We ran DFT (r2SCAN) on intermetallic Ir2CuAl4 (space group R-3m) and found that its N(E) within ~0.2 eV of E_F is 0.232 states/eV per atom.